{"formula": "SrNiSn2", "sg": "Pnma", "xc": "r2SCAN meta-GGA", "L*": 75, "a* (CIELAB colour)": -4, "color parameter b*": -1, "C*_ab": 4}